First-principles data

formula; space group; system; method; remark; computed energy gap [eV]
MgSb₂F₈; C2/m, No. 12; -; SCAN+rVV10; -; 5.2
HfTiCu; -; (110)-oriented film, about 11 Å thick; HSE06 hybrid DFT; -; 0.0
SiS; Cmc2₁, No. 36; -; HSE06 hybrid DFT; doubtful: a label or description may not fit the structure that was computed; 0.8
La₃RuSn; P2₁/m, No. 11; (010) slab, 10.9 Å film; HSE06 hybrid DFT; -; 0.0
Ti₄Mo₃; R3̄m, No. 166; (0001) slab, 12.8 Å film; r2SCAN+SOC; -; 0.0
Mn₂Rh₃Si; Cmmm, No. 65; -; HSE06 hybrid DFT; -; 0.0
Hf₃Se₄Te₂; C2/m, No. 12; 2D sheet, 2 layers; optB88-vdW; -; 0.2
SrYAgSSe₂; Cmcm, No. 63; (110) slab, 11.8 Å film; HSE03; -; 2.4
Ti2TaMoPt4Al8; Fmm2; -; HSE06 hybrid DFT; -; 0.0
Sc₇Ge₂Te₂; Imm2, No. 44; -; DFT (PBEsol); -; 0.0
Ti₂Mo₃Si₄; P2₁/c, No. 14; (100) slab, 12.3 Å film; r2SCAN meta-GGA; -; 0.0
InAlTe₃; P2₁/c, No. 14; -; HSE06 hybrid DFT; -; 1.4